Computed values

Compound, Space group, System, Functional, Mean atomic volume [Å^3/atom]
intermetallic LaPtAuGa2, "P4/nmm, #129", -, MS-PBEl, 20.0
S5Se3Sn2Ta2, "P3m1, #156", at p = 3 GPa, rev-vdW-DF2, 20.8
Pb7SSe4Te2, "R-3m, #166", [11-20] axis strained uniaxially by +1.6%, PET-OMat-S (machine-learned potential), 31.2
Al2As2In3P3, "R3m, #160", -, DFT (PBEsol), 24.4
MoSe7TeW3, "P3m1, #156", -, r²SCAN+D3(BJ), 21.1
intermetallic Sc4CoGa3, "Pmm2, #25", -, PET-OMat-S (machine-learned potential), 18.8
V6CoSi7, P4/mmm, -, PET-OMat-S (machine-learned potential), 12.5
calcium magnesium germanide (Ca3MgGe6), "Pm, #6", -, hybrid DFT (HSE06), 26.7
BaAl2HfO6, R-3, -, DFT (PBEsol), 14.2
aluminum tin telluride (Al2SnTe), "I-42d, #122", -, hybrid DFT (HSE06), 30.3
CaO8Sb4Sr, "Cm, #8", -, MACE-MPA-0+D3(BJ) (machine-learned potential), 17.7
C3I3Sb3, R-3c, at 3 GPa, HSE06+D3, 28.3
SeOCl2, P21/m, at 1 GPa, BLYP+D3, 22.1
Ru8Ge, I4/mmm, -, DFT (r2SCAN), 13.8
Ir3CuZn4, Cmmm, -, SevenNet-0 (machine-learned potential), 13.9
hafnium molybdenum phosphide (HfMo6P4), "P-6m2, #187", at p = 6 GPa, HSEsol, 14.0